{"formula": "calcium tin oxide (CaSn3O4)", "case": "2D sheet, strained +2% along both in-plane axes", "xc": "PBE", "energy relative to the unstrained cell [meV/atom]": 4.245, "mean in-plane stress, positive in tension [N/m]": 0.972}